Calculated properties

Crystal  Space group  System  Functional  Result
CdAl2SnO6  R3  neutral Al vacancy (site 1 of 2), 40-atom cell  HSE  computed maximum gap around the Fermi energy 1.995 eV; computed HOMO-LUMO gap 1.262 eV; total spin magnetic moment of the cell 3 Bohr magnetons; maximum site-projected spin moment 0.575 Bohr magnetons
PbBi2SnO6  R-3  -  AM05  computed maximum gap around the Fermi energy 1.537 eV; computed HOMO-LUMO gap 1.537 eV